Calculated properties

[a mean-field microkinetic model on RPBE//rev-vdW-DF2 (worse than guessing on published processes)] thermal ALD of Ni2Si on Ni-terminated δ-Ni2Si(100) (axes b < a < c) from Ni(EtCp)2, then SiCl4, then H2, doses: 10 Pa for 2 s then 100 Pa for 10 s then 100 Pa for 10 s, with 5 s purges (remark: this model missed its lab check; growth from the precursor alone may be false; the model has no sink for the precursor's carbon, so any that stays limits growth; no growth of Ni2Si; that may be false, as this functional puts deposition too far uphill): net areal density of Ni atoms added per cycle at 400 °C = 0.00 atoms/nm², net areal density of Si atoms added per cycle at 400 °C = 0.00 atoms/nm²
[a mean-field microkinetic model on optB88-vdW//rev-vdW-DF2 (worse than guessing on published processes)] NiSi2 film grown by thermal ALD from sequential Ni(PF3)4 and SiH4 exposures, in that order, on Si-terminated NiSi2(111), doses: 10 Pa for 2 s then 100 Pa for 10 s, with 5 s purges (remark: this model missed its lab check; no growth of NiSi2; that may be false, as this functional puts deposition too far uphill; not yet steady): net areal density of Ni atoms added per cycle at 200 °C = 0.00 atoms/nm², net areal density of Si atoms added per cycle at 200 °C = 0.0091 atoms/nm², net areal density of Ni atoms added per cycle at 300 °C = 0.00 atoms/nm², net areal density of Si atoms added per cycle at 300 °C = 0.00 atoms/nm²
[a mean-field microkinetic model on rev-vdW-DF2 (worse than guessing on published processes)] three-step thermal NiSi ALD (Ni(iPr-dad)2 → SiCl4 → H2) on the (111) face of NiSi terminated by both Ni and Si, doses: 10 Pa for 2 s then 100 Pa for 10 s then 100 Pa for 10 s, with 5 s purges, iPr-dad: 1,4-diisopropyl-1,4-diazabutadiene (remark: this model missed its lab check; growth from the precursor alone may be false; the model has no sink for the precursor's carbon, so any that stays limits growth; no growth of NiSi, with solid C favoured; that may be false, as this functional puts deposition too far uphill; not yet steady): net areal density of Ni atoms added per cycle at 200 °C = 0.00 atoms/nm², net areal density of Si atoms added per cycle at 200 °C = 0.0098 atoms/nm², net areal density of Ni atoms added per cycle at 300 °C = 0.032 atoms/nm², net areal density of Si atoms added per cycle at 300 °C = 0.011 atoms/nm²